Computed values

PBEsol + Landauer transport gives the bcc Mo Σ3 (111)[1-10] symmetric tilt GB with Ru at the boundary (taking the place of molybdenum atoms, 2.91 solute atoms per square nanometre) (remark: the same calculation in r2SCAN missed its lab check on pure metals' clean boundaries; may not be converged) a specific resistance added to the clean boundary's of 0.132 fΩ m², a specific resistance of 0.904 fΩ m², a mean electron reflection probability of 53.1 % and a Landauer conductance per area of 0.5872 ×10¹⁵ S/m².

PBEsol + Landauer transport gives magnesium at the Σ5 [001](210) symmetrical tilt grain boundary in fcc copper (taking the place of copper atoms, 7.0 solute atoms per square nanometre) (remark: the same calculation in r2SCAN missed its lab check on pure metals' clean boundaries; may not be converged) a specific resistance added to the clean boundary's of 0.088 fΩ m², a specific resistance of 0.227 fΩ m², a mean electron reflection probability of 20.9 % and a Landauer conductance per area of 0.9188 ×10¹⁵ S/m².

r²SCAN + Landauer transport gives tungsten at the Σ5 [001](210) symmetrical tilt grain boundary in fcc iridium (taking the place of iridium atoms, 6.05 solute atoms per square nanometre) (remark: this method missed its lab check on pure metals' clean boundaries; may not be converged) a specific resistance added to the clean boundary's of 0.585 fΩ m², a specific resistance of 1.04 fΩ m², a mean electron reflection probability of 68.1 % and a Landauer conductance per area of 0.6547 ×10¹⁵ S/m².

PBEsol + Landauer transport gives Ta at the Σ5 (310)[001] symmetric tilt grain boundary in fcc Rh (substituting for Rh, 4.38 solute atoms per nm²) (remark: the same calculation in r2SCAN missed its lab check on pure metals' clean boundaries; may not be converged) a specific resistance added to the clean boundary's of 0.15 fΩ m², a specific resistance of 0.693 fΩ m², a mean electron reflection probability of 61.9 % and a Landauer conductance per area of 0.8940 ×10¹⁵ S/m².

LAK + Landauer transport gives aluminum incorporated on the ruthenium sublattice at the Σ5 (210) symmetric tilt grain boundary about [001] in CsCl-type RuAl (number of solute atoms per unit GB area = 0.84 nm⁻²) (remark: the same calculation in r2SCAN missed its lab check on pure metals' clean boundaries; may not be converged) a specific resistance added to the clean boundary's of 0.43 fΩ m², a specific resistance of 2.38 fΩ m², a mean electron reflection probability of 76.0 % and a Landauer conductance per area of 0.3193 ×10¹⁵ S/m².

r²SCAN + Landauer transport gives H solute at the (10-11)[1-210] STGB in hcp Ru (interstitial, 2.53 solute atoms/nm²) (remark: this method missed its lab check on pure metals' clean boundaries) a specific resistance added to the clean boundary's of 0.019 fΩ m², a specific resistance of 0.302 fΩ m², a mean electron reflection probability of 33.0 % and a Landauer conductance per area of 1.090 ×10¹⁵ S/m².

PBEsol + spin-orbit coupling + Landauer transport predicts that the bcc W Σ3 (111)[1-10] symmetric tilt GB with O at the boundary (interstitial, 5.75 solute atoms/nm²) (remark: the same calculation in r2SCAN missed its lab check on pure metals' clean boundaries; the functionals differ widely on the added resistance; may not be converged) has a specific resistance added to the clean boundary's of 0.14 fΩ m², a specific resistance of 1.58 fΩ m², a mean electron reflection probability of 55.6 % and a Landauer conductance per area of 0.3516 ×10¹⁵ S/m².

LAK + Landauer transport gives substitutional P (Ni site) at the (110) twin boundary of NiSi in the MnP structure (number of solute atoms per unit GB area = 2.94 nm⁻²) (remark: the same calculation in r2SCAN missed its lab check on pure metals' clean boundaries; may not be converged) a specific resistance added to the clean boundary's of 1.28 fΩ m², a specific resistance of 2.47 fΩ m², a mean electron reflection probability of 59.7 % and a Landauer conductance per area of 0.2418 ×10¹⁵ S/m².

r²SCAN + Landauer transport predicts that NiAl (CsCl structure) Σ3 (111)[1-10] STGB containing S substituted for Ni (number of solute atoms per unit GB area = 7.04 nm⁻²) (remark: this method missed its lab check on pure metals' clean boundaries; the solute changed the boundary's structure; the solute may have parted the grains; may not be converged) has a specific resistance added to the clean boundary's of 4.95 fΩ m², a specific resistance of 5.65 fΩ m², a mean electron reflection probability of 85.9 % and a Landauer conductance per area of 0.1521 ×10¹⁵ S/m².

r²SCAN + Landauer transport predicts that the O interstitial at the (-5 -3 4)/(-3 2 1) asymmetric GB (31°) of θ-CuAl<sub>2</sub> (number 63 of 88 candidate sites, most stable first, ranked by a machine-learned force field, solute areal density 0.91 nm⁻²) (remark: this method missed its lab check on pure metals' clean boundaries) has a specific resistance added to the clean boundary's of 0.115 fΩ m², a specific resistance of 1.11 fΩ m², a mean electron reflection probability (incident from the (-5 -3 4) grain) of 52.1 %, a mean electron reflection probability (incident from the (-3 2 1) grain) of 50.6 % and a Landauer conductance per area of 0.4608 ×10¹⁵ S/m².

PBEsol + Landauer transport predicts that B on Si sites of the (131) twin boundary in the C54 polymorph of TiSi<sub>2</sub> (2.74 at./nm² of solute, a < b < c) (remark: the same calculation in r2SCAN missed its lab check on pure metals' clean boundaries; may not be converged) has a specific resistance added to the clean boundary's of -0.020 fΩ m², a specific resistance of 1.90 fΩ m², a mean electron reflection probability of 54.2 % and a Landauer conductance per area of 0.2850 ×10¹⁵ S/m².

PBEsol + Landauer transport predicts that interstitial oxygen in the Σ5 (210)[001] symmetrical tilt boundary of L1_2-ordered Al<sub>3</sub>Sc (number of solute atoms per unit GB area = 0.89 nm⁻²) (remark: the same calculation in r2SCAN missed its lab check on pure metals' clean boundaries; may not be converged) has a specific resistance added to the clean boundary's of 0.24 fΩ m², a specific resistance of 1.72 fΩ m², a mean electron reflection probability of 49.8 % and a Landauer conductance per area of 0.2903 ×10¹⁵ S/m².

LAK + Landauer transport predicts that silicon at the Σ5 [001](310) symmetrical tilt grain boundary in fcc aluminum (taking the place of aluminum atoms, 0.99 solute atoms per square nanometre) (remark: the same calculation in r2SCAN missed its lab check on pure metals' clean boundaries; may not be converged) has a specific resistance added to the clean boundary's of 0.006 fΩ m², a specific resistance of 0.356 fΩ m², a mean electron reflection probability of 33.4 % and a Landauer conductance per area of 0.9378 ×10¹⁵ S/m².

r²SCAN + Landauer transport gives interstitial B at the (112)[1-10] symmetric tilt grain boundary in C11b MoSi2 (number of solute atoms per unit GB area = 1.22 nm⁻²) (remark: this method missed its lab check on pure metals' clean boundaries; may not be converged; sensitive to the cell, as the crystal has few channels) a specific resistance added to the clean boundary's of -0.9 fΩ m², a specific resistance of 13.9 fΩ m², a mean electron reflection probability of 64.4 % and a Landauer conductance per area of 0.04628 ×10¹⁵ S/m².